Calculated properties

With PBEsol, we obtain for the Ru-Cu compound Ru7Cu (Fm-3m) a ΔEf of 0.26 eV/atom.
Calculations on Hf2ZrSiSe8 (P-42m) with SevenNet-0 (machine-learned potential) yield a ΔEf of -0.93 eV/atom.
With PET-MAD-S 1.6 (machine-learned potential), we obtain for silver gold antimonide (Ag12AuSb3) (Fmm2) a ΔEf of 0.03 eV/atom.
With r2SCAN+rVV10, we obtain for CuGaSTe (R3m) (remark: doubtful: it includes the strain energy of another functional's geometry) a ΔEf of -0.30 eV/atom.
Calculations on In5GaP3As3 (Cm) with PBEsol yield a ΔEf of -0.21 eV/atom.
Calculations on Sn2Pb2SeTe3 (Cmmm) with LDA (remark: doubtful: it includes the strain energy of another functional's geometry) yield a ΔEf of -0.31 eV/atom.
With LDA, we obtain for barium yttrium bismuth oxide (Ba4YBiO8) (Cmmm) (remark: doubtful: it includes the strain energy of another functional's geometry) a ΔEf of -2.79 eV/atom.
With MACE-MPA-0 (machine-learned potential), we obtain for Sr4As2ClBr (P1) a ΔEf of -1.69 eV/atom.
Calculations on cobalt selenide (Co2Se) (Cmcm) with LDA (remark: doubtful: it includes the strain energy of another functional's geometry) yield a ΔEf of -0.15 eV/atom.
Calculations on cobalt nickel germanide (CoNiGe2) (P2_1/m) with PET-OMat-S (machine-learned potential) yield a ΔEf of -0.16 eV/atom.
With r2SCAN, we obtain for SrMgS2O8 (R-3) a ΔEf of -2.30 eV/atom.
Calculations on LaCoGe2 (Cmcm) with r2SCAN yield a ΔEf of -0.68 eV/atom.